Calculated properties

According to MACE-MPA-0 (machine-learned potential), Fe5Co6Ga (No. 65) has a lowest optical phonon at the zone centre (negative if imaginary) of 123.1 cm⁻¹.
According to rVV10, C10H10Cl2CdN6O2 (No. 2) (1 GPa) has a lowest optical phonon at the zone centre (negative if imaginary) of 26.38 cm⁻¹.
At the r²SCAN level, NdIr2Cd (No. 51) shows a lowest optical phonon at the zone centre (negative if imaginary) of 39.74 cm⁻¹.
At the GGA-PBEsol level, V2Pt3 (Cmcm) shows a lowest optical phonon at the zone centre (negative if imaginary) of 88.04 cm⁻¹.
According to EAM (force field), Ag8Al (No. 139) has a lowest optical phonon at the zone centre (negative if imaginary) of 89.55 cm⁻¹.
At the GGA-PBEsol level, Rb2TeCl4Br2 (No. 139) shows a lowest optical phonon at the zone centre (negative if imaginary) of -30.40 cm⁻¹, a mean electronic relative permittivity of 3.697, a long-wavelength refractive index (mean over directions) of 1.923 and a birefringence (extraordinary less ordinary index) of 0.118.
According to GGA-PBEsol, BaLa5Te8 (No. 82) has a lowest optical phonon at the zone centre (negative if imaginary) of 66.03 cm⁻¹.
According to SevenNet-l3i5 (machine-learned potential), Sc4NO3 (No. 221) has a lowest optical phonon at the zone centre (negative if imaginary) of 175.5 cm⁻¹.
At the SevenNet-l3i5 (machine-learned potential) level, Ca2ScNbO6 (Fm-3m) shows a lowest optical phonon at the zone centre (negative if imaginary) of -217.8 cm⁻¹.
According to r²SCAN, Mg3HgS3Se (No. 38) has a lowest optical phonon at the zone centre (negative if imaginary) of 33.70 cm⁻¹.
According to PET-OMat-S (machine-learned potential), PdAu2CuIn2 (No. 156) has a lowest optical phonon at the zone centre (negative if imaginary) of 30.79 cm⁻¹.
According to r²SCAN, Pd2CuGa (P4/mmm) (+1.6% biaxial strain in the (001) plane) (remark: doubtful) has a lowest optical phonon at the zone centre (negative if imaginary) of 99.93 cm⁻¹.
At the SevenNet-l3i5 (machine-learned potential) level, ScGa2AlN4 (No. 82) shows a lowest optical phonon at the zone centre (negative if imaginary) of 189.8 cm⁻¹.
According to GGA-PBEsol, ordered Ge0.75Si0.25 (No. 11) ((001) plane strained biaxially by +2%) has a lowest optical phonon at the zone centre (negative if imaginary) of 52.47 cm⁻¹.
According to GGA-PBEsol, MgZn2O3 (No. 119) (+2% (110) biaxial strain, out-of-plane dimension fixed) has a lowest optical phonon at the zone centre (negative if imaginary) of 113.7 cm⁻¹.
At the MACE-MPA-0 (machine-learned potential) level, ThCu2Sb2 (No. 164) shows a lowest optical phonon at the zone centre (negative if imaginary) of 58.69 cm⁻¹.